First-principles data

compound & case & functional & remark & result \\
\hline
bare GaAs (110) substrate & C atom (bonded to H and 2 C; C-C 1.38 to 1.41 Å) of intact adsorbed Pt(MeCp)Me3, coverage 0.74 per nm² & r2SCAN on r2SCAN+rVV10 geometries & partly dissociated, with a bond stretched by over 18% & C Bader charge (ground state) 0.02 e; Bader charge on C in the core-hole state, including the charge of the hole -1.24 e; change in adsorbate Bader electron population from the ground state to the core-hole state (overestimates electron transfer) 0.25 \\
bare InAs (110) substrate & C atom (in CH3O; bonded to 3 H and O) of the adsorbed product of the step MeOH → OMe* + H* (MeOH dissociates at a bond to H), coverage 0.64 per nm² & r2SCAN on r2SCAN+rVV10 geometries & the product may have lower forms & C Bader charge (ground state) 0.61 e; Bader charge on C in the core-hole state, including the charge of the hole -0.55 e; change in adsorbate Bader electron population from the ground state to the core-hole state (overestimates electron transfer) 0.20 \\
bare Ru(0001) slab & C atom (bonded to H, O and 2 C; one of 4 alike) of intact adsorbed Ti(OiPr)4, coverage 0.63 per nm² & r2SCAN on r2SCAN+rVV10 geometries & - & C Bader charge (ground state) 0.50 e; Bader charge on C in the core-hole state, including the charge of the hole -0.57 e; change in adsorbate Bader electron population from the ground state to the core-hole state (overestimates electron transfer) 0.56 \\
bare Al(111) slab & C atom (in C6H14N; bonded to 3 H and C; one of 4 alike) of the adsorbed product of the step SiH3(NiPr2) → SiH3* + NiPr2*, coverage 0.91 per nm² & r2SCAN on r2SCAN+rVV10 geometries & the product may have lower forms & C Bader charge (ground state) -0.01 e; Bader charge on C in the core-hole state, including the charge of the hole -1.08 e; change in adsorbate Bader electron population from the ground state to the core-hole state (overestimates electron transfer) 0.43; highest minus lowest initial-state C 1s core-level shift (CLS) among like atoms 0.10 eV \\
hexagonal La$_{2}$O$_{3}$(0001) hydroxylated to 10.0 OH groups/nm² & C atom (bonded to O and 2 C, and to O of the surface) of intact adsorbed acetylacetone (enol), coverage 0.83 per nm² & r2SCAN on r2SCAN+rVV10 geometries & one of several forms of this termination; the surface is metastable, as it has a lower form; at best metastable, as a reacted form is lower; a bond of the surface opens; a little less sure, as it converged slowly & Bader charge on C in the core-hole state, including the charge of the hole -0.06 e; change in adsorbate Bader electron population from the ground state to the core-hole state (overestimates electron transfer) 0.66 \\
bare TiN (100) substrate & C atom (bonded to 3 H and N; one of 4 alike) of intact adsorbed Hf(NEtMe)4, coverage 0.56 per nm² & r2SCAN on r2SCAN+rVV10 geometries & the hole is probably overscreened in this small cell & Bader charge on C in the core-hole state, including the charge of the hole -0.83 e; change in adsorbate Bader electron population from the ground state to the core-hole state (overestimates electron transfer) 0.53 \\
hydroxylated (111) surface of bixbyite-type In$_{2}$O$_{3}$ with a bridging OH coverage of 3.4 nm⁻² & C atom (in C2H5O; bonded to 2 H, O and C) of the adsorbed product of the step OH* + EtOH → OEt* + H2O, coverage 0.56 per nm² & r2SCAN on r2SCAN+rVV10 geometries & the product may have lower forms & C Bader charge (ground state) 0.62 e; Bader charge on C in the core-hole state, including the charge of the hole -0.53 e; change in adsorbate Bader electron population from the ground state to the core-hole state (overestimates electron transfer) 0.19 \\
hydroxylated anatase TiO$_{2}$(001) at a terminal OH coverage of 4.7 nm⁻² & C atom (in C9H24N3Ti; bonded to 3 H and C; one of 3 alike) of the adsorbed product of the step O-H* + Ti(NEtMe)4 → O-Ti(NEtMe)3* + HNEtMe, coverage 0.78 per nm² & r2SCAN on r2SCAN+rVV10 geometries & the real surface's full reconstruction is left out; the product may have lower forms & C Bader charge (ground state) 0.14 e; Bader charge on C in the core-hole state, including the charge of the hole -1.08 e; change in adsorbate Bader electron population from the ground state to the core-hole state (overestimates electron transfer) 0.08; highest minus lowest initial-state C 1s core-level shift (CLS) among like atoms 0.26 eV \\
Ir(111) surface with a 1/4 ML (2×2) oxygen overlayer in fcc hollow sites & C atom (bonded to 3 H and N; C-N 1.46 Å; one of 3 alike) of intact adsorbed Al(NMe2)3, coverage 0.98 per nm² & r2SCAN on r2SCAN+rVV10 geometries & - & C Bader charge (ground state) 0.38 e; Bader charge on C in the core-hole state, including the charge of the hole -0.74 e; change in adsorbate Bader electron population from the ground state to the core-hole state (overestimates electron transfer) 0.61 \\
amorphous HfO$_{2}$ with 6.7 OH groups/nm² & C atom (in C12H29N3Ta; bonded to N and 3 C) of the adsorbed product of the step O-H* + Ta(NtBu)(NEt2)3 → O-Ta(NtBu)(NEt2)2* + HNEt2, coverage 0.84 per nm² & r2SCAN on r2SCAN+rVV10 geometries & one small patch, and a learned potential made the glass; the product may have lower forms & C Bader charge (ground state) 0.50 e; Bader charge on C in the core-hole state, including the charge of the hole -0.63 e; change in adsorbate Bader electron population from the ground state to the core-hole state (overestimates electron transfer) 0.10 \\
(100)-oriented Si$_{0.5}$Ge$_{0.5}$ in the 2×1 dimer reconstruction with one chemisorbed H at every dimer atom & C atom (in C4H10AlO; bonded to 3 H and Al) of the adsorbed product of the step Si-H* + AlMe2(OiPr) → Si-AlMe(OiPr)* + CH4, coverage 0.82 per nm² & r2SCAN on r2SCAN+rVV10 geometries & one random arrangement of the alloy; the product may have lower forms & C Bader charge (ground state) -0.77 e; Bader charge on C in the core-hole state, including the charge of the hole -1.37 e; change in adsorbate Bader electron population from the ground state to the core-hole state (overestimates electron transfer) 0.25 \\
hydroxylated α-Al2O3(0001), with 15.3 bridging OH per nm² & C atom (in a molecule with no bond to the surface; bonded to 3 H and C; one of 8 alike) of intact adsorbed Hf(NEt2)4, coverage 0.73 per nm² & r2SCAN on r2SCAN+rVV10 geometries & - & C Bader charge (ground state) -0.05 e; Bader charge on C in the core-hole state, including the charge of the hole -1.12 e; change in adsorbate Bader electron population from the ground state to the core-hole state (overestimates electron transfer) 0.07; highest minus lowest initial-state C 1s core-level shift (CLS) among like atoms 0.19 eV \\
bare Mo(110) & C atom (bonded to 3 C and Hf; one of 2 alike) of intact adsorbed Hf(MeCp)2Me(OMe), coverage 0.65 per nm² & r2SCAN on r2SCAN+rVV10 geometries & partly dissociated, with a bond stretched by over 18%; at best metastable, as a reacted form is lower & C Bader charge (ground state) -0.10 e; Bader charge on C in the core-hole state, including the charge of the hole -1.27 e; change in adsorbate Bader electron population from the ground state to the core-hole state (overestimates electron transfer) 0.75; highest minus lowest initial-state C 1s core-level shift (CLS) among like atoms 0.19 eV \\
Si(100)-(2×1) with two F atoms per dimer, one at each end & C atom (bonded to 3 H and N; C-N 1.45 Å; one of 3 alike) of intact adsorbed HfCp(NMe2)3, coverage 0.85 per nm² & r2SCAN on r2SCAN+rVV10 geometries & partly dissociated, with a bond stretched by over 18%; at best metastable, as a reacted form is lower & C Bader charge (ground state) 0.46 e; Bader charge on C in the core-hole state, including the charge of the hole -0.70 e; change in adsorbate Bader electron population from the ground state to the core-hole state (overestimates electron transfer) 0.09; highest minus lowest initial-state C 1s core-level shift (CLS) among like atoms 0.18 eV \\
TaN(100) (cubic, clean, distorted) & C atom (bonded to 2 H and 2 C; 2.7 Å above the adsorbate-free surface's top heavy atom) of intact adsorbed BuSH, coverage 0.65 per nm² & r2SCAN on r2SCAN+rVV10 geometries & the thin slab distorts; the surface is metastable, as it has a lower form & C Bader charge (ground state) 0.10 e \\
bare MgO (100) substrate & C atom (in a molecule with no bond to the surface; bonded to H, 2 C and Ru; one of 8 alike) of intact adsorbed Ru(EtCp)2, coverage 0.71 per nm² & r2SCAN on r2SCAN+rVV10 geometries & - & C Bader charge (ground state) -0.14 e; Bader charge on C in the core-hole state, including the charge of the hole -1.23 e; change in adsorbate Bader electron population from the ground state to the core-hole state (overestimates electron transfer) 0.07; highest minus lowest initial-state C 1s core-level shift (CLS) among like atoms 0.22 eV \\
β-Si3N4(0001) with 6.0 NH2 and 6.0 NH per nm² & C atom (in a molecule with no bond to the surface; bonded to H, 2 C and Ru; one of 5 alike) of intact adsorbed (2,4-dimethylpentadienyl)(ethylcyclopentadienyl)ruthenium, coverage 0.67 per nm² & r2SCAN on r2SCAN+rVV10 geometries & - & C Bader charge (ground state) -0.11 e; Bader charge on C in the core-hole state, including the charge of the hole -1.21 e; change in adsorbate Bader electron population from the ground state to the core-hole state (overestimates electron transfer) 0.05; highest minus lowest initial-state C 1s core-level shift (CLS) among like atoms 0.30 eV \\
(0001) face of wurtzite-structure ZnO after hydroxylation, carrying 5.6 OH bridges per nm² & C atom (in C2H6Al; bonded to 3 H and Al; C-Al 2.02 Å) of reacted AlMe3 (split into C2H6Al (on O) and CH3 (on Zn)), coverage 0.92 per nm² & r2SCAN on r2SCAN+rVV10 geometries & the slab has an unscreened polarization field; other products may be lower & C Bader charge (ground state) -0.61 e; Bader charge on C in the core-hole state, including the charge of the hole -1.33 e; change in adsorbate Bader electron population from the ground state to the core-hole state (overestimates electron transfer) 0.16 \\
hydroxylated m-ZrO$_{2}$($\bar{1}$11) at a bridging OH coverage of 4.5 nm⁻² & C atom (in C12H10Co2O6; bonded to H, C and 2 Co) of reacted dicobalt hexacarbonyl tert-butylacetylene (rearranged), coverage 0.75 per nm² & r2SCAN on r2SCAN+rVV10 geometries & other products may be lower & C Bader charge (ground state) -0.30 e; Bader charge on C in the core-hole state, including the charge of the hole -1.11 e; change in adsorbate Bader electron population from the ground state to the core-hole state (overestimates electron transfer) 0.19 \\
4H-silicon carbide & pair made of a C self-interstitial and vanadium substituting for Si, 4H polytype, charge -1, on the Si site with 4 C at 1.88 to 1.89 Å and the C site with 4 Si at 1.89 Å & DFT (r2SCAN) & - & Bader charge on a single C atom at 0.8 Å from the defect centre -0.75 e; mean Bader charge on the 3 C atoms in the lower-valued of 2 groups at 2.2 Å from the defect centre -2.55 e; C QTAIM charge (single atom, 2.2 Å from the defect centre, higher-valued of 2 site types there) -1.97 e; mean QTAIM charge q(Si) of 6 atoms 3.1 Å from the centre of the defect 2.75 e; Bader charge on a single C atom at 3.3 Å from the defect centre -2.70 e; mean QTAIM charge q(Si) of 3 atoms 3.3 Å from the centre of the defect 2.74 e \\
bare AlN (10$\bar{1}$0) substrate & C atom (bonded to 2 H, C and Ga; one of 2 alike) of intact adsorbed GaEt3, coverage 1.08 per nm² & r2SCAN on r2SCAN+rVV10 geometries & at best metastable, as a reacted form is lower & C Bader charge (ground state) -0.37 e; Bader charge on C in the core-hole state, including the charge of the hole -1.16 e; change in adsorbate Bader electron population from the ground state to the core-hole state (overestimates electron transfer) 0.17; highest minus lowest initial-state C 1s core-level shift (CLS) among like atoms 0.12 eV \\
one additional C atom incorporated in an amorphous Mo$_{2}$C matrix & in one cell, at the highest saddle of the easiest endless path, with nearby atoms Mo 1.91, Mo 1.98, Mo 2.14, Mo 2.15, C 2.18 Å away & DFT (r2SCAN) & a learned potential made the glass & C Bader charge -1.23 e; approx. partial volume V_C 8.0 Å^3; maximum host-atom displacement (Mo atom) 0.50 Å \\
bare InP(110) & C atom (in C2H6In; bonded to 3 H and In; C-In 2.16 Å) of the adsorbed product of the step InMe3 → InMe2* + Me*, coverage 0.68 per nm² & r2SCAN on r2SCAN+rVV10 geometries & the product may have lower forms & C Bader charge (ground state) -0.37 e; Bader charge on C in the core-hole state, including the charge of the hole -1.21 e; change in adsorbate Bader electron population from the ground state to the core-hole state (overestimates electron transfer) 0.31 \\
bare Cu(111) & C atom (bonded to 2 H, N and C; one of 4 alike) of intact adsorbed Zr(NEtMe)4, coverage 0.67 per nm² & r2SCAN on r2SCAN+rVV10 geometries & - & C Bader charge (ground state) 0.39 e; Bader charge on C in the core-hole state, including the charge of the hole -0.74 e; change in adsorbate Bader electron population from the ground state to the core-hole state (overestimates electron transfer) 0.43; highest minus lowest initial-state C 1s core-level shift (CLS) among like atoms 0.37 eV \\